First-principles data

clean Si(100)-p(2×2) with buckled dimers, Si atom (in SiH3; bonded to 3 H, and to Si of the surface) of reacted SiH3(NMe2) (split into SiH3 (on Si) and C2H6N (on Si)), 0.85 nm⁻² coverage | r2SCAN ΔSCF on r2SCAN+rVV10 geometries (remark: its lab check passed, but had no case like this; other products may be lower) | core-level Si 2p3/2 binding energy (from the vacuum level of the adsorbate-free surface, calibrated to one measured line) 104.98 eV | core-level Si 2p3/2 binding-energy shift (relative to the substrate's own line) 0.74 eV | initial-state part of the Si 2p3/2 shift (relative to the substrate's own line) -0.38 eV | final-state (screening) part of the Si 2p3/2 shift (relative to the substrate's own line) 1.12 eV